First-principles data

| Formula | Symmetry | Functional | Result |
|---|---|---|---|
| Sc6Au5Ga | Cmmm | r²SCAN | interband ε2 (3 eV) 9.4; interband ε2 (5 eV) 8.2 |
| Cs4HSeCl | I4mm | r2SCAN+rVV10 | nearest neighbours (Cs–H) 2.79 Å; nearest neighbours (Cs–Se) 3.46 Å; nearest neighbours (Cs–Cl) 3.50 Å |
| La2Ir4ZnSn3 | P-4m2 | r²SCAN | reflectance (450 nm) 51 %; reflectance (550 nm) 52 %; reflectance (633 nm) 54 %; reflectance (650 nm) 54 % |
| C4H17MnN3O10S | P-1 | r2SCAN+U+rVV10 | hole mass (at 2° from b) 3.3 m_e; hole mass (at 9° from the normal to the bc plane) 34 m_e |